When non-polar orthorhombic (Pbcn) HfO2 with La on 6.25% of the cation sites and Mo on 3.12% of the cation sites (stress-free, one quasi-random Hf29La2MoO64 cell) is calculated with r2SCAN+rVV10 (remark: not checked against measurements), the smallest pseudocubic lattice constant is 4.987 Å, the median of the three pseudocubic lattice parameters is 5.181 Å and the longest edge of the pseudocubic cell is 5.636 Å.
We ran ωB97X-D3(BJ) on gaseous SiH(NiPr2) (name: (diisopropylamido)hydridosilicon) and found that its Hirshfeld charge on Si is 0.13 e, its q_Hirshfeld(terminal H on central Si) is -0.11 e and its Hirshfeld charge on the diisopropylamido ligand is -0.01 e.
When the bond scission of adsorbed CHCHCHCHCHCC that gives CCHCHCHCHCC* and H* on molybdenum (110) is calculated with r2SCAN+rVV10//rev-vdW-DF2 (remark: the same calculation in rev-vdW-DF2 missed its lab check), the energy barrier for the surface reaction from the adsorbed initial state is 0.53 eV.
We ran GGA-PBEsol on antipolar orthorhombic (Pbca) Hf0.25Zr0.75O2 (stress-free, one quasi-random Zr24Hf8O64 cell) and found that its smallest pseudocubic lattice constant is 5.014 Å, its median of the three pseudocubic lattice parameters is 5.065 Å and its longest edge of the pseudocubic cell is 5.241 Å.